trigonal cesium bismuth molybdate (CsBiMo<sub>2</sub>O<sub>8</sub>) [#164]; SCAN; volume per atom: 22 A^3/atom